First-principles data

We ran r²SCAN on Sc2Mn4Si3C3 (No. 15) and found that its Mn–C nearest-neighbor distance is 1.97 angstrom, its Sc–C nearest-neighbor distance is 2.23 angstrom and its Mn–Si nearest-neighbor distance is 2.53 angstrom.

When Y3Zn3Sn2 (No. 63) is calculated with r²SCAN, the Zn–Zn nearest-neighbor distance is 2.53 angstrom, the Zn–Sn nearest-neighbor distance is 2.70 angstrom and the Y–Zn nearest-neighbor distance is 3.02 angstrom.